Computed values

When NiAsS [P2₁/c, no. 14] is calculated with r²SCAN, the states at the Fermi level is 0.37 per eV per atom.